Crystal & System & Functional & Zero-point vibrational energy (ZPVE) correction to the barrier from the adsorbed state [eV] & Zero-point vibrational energy (ZPVE) correction to the transition state energy with respect to the isolated reactants [eV] & Zero-point vibrational energy (ZPVE) correction to the adsorption energy prior to reaction [eV] & Zero-point contribution to the reaction energy, with reactants and products each at infinite separation [eV] \\
\hline
Si(100)-(2×1), with one H on each dimer atom & reaction Si-H* + Si2Cl6 → Si-Cl* + SiH(SiCl3)Cl2 (ligand's swap with surface hydrogen; SiCl3 = trichlorosilyl), 1.18 nm² cell & r2SCAN+rVV10 & -0.02 & -0.01 & 0.02 & 0.01 \\